Calculated properties

DD-PBE0 on HSE06 geometries gives a strontium dopant on a gallium site (SrGa) in wurtzite GaN (charge +1, spin 1, about Cs symmetry, nucleus: Ga with 4 N at 1.91 to 1.99 Å, 1.99 Å from the atom with the most spin, mean of 2 alike) a ⁶⁹Ga nuclear quadrupole coupling eQV_zz/h of 25.3 MHz and a spin density integrated over the atom's Voronoi cell of -0.004 electrons.

DD-PBE0 on HSE06 geometries predicts that a lithium dopant on a gallium site next to a silicon dopant on a gallium site (LiGa–SiGa) in monoclinic Ga2O3 (charge +1, spin 1, on the Ga site with 4 O at a mean 1.84 Å and the Ga site with 4 O at a mean 1.84 Å, about C1 symmetry, nucleus: Ga with 6 O at 1.91 to 2.09 Å, 2.0 Å from the atom with the most spin) (remark: the sign means little, as η is near 1) has a ⁶⁹Ga nuclear quadrupole coupling eQV_zz/h of -18.8 MHz.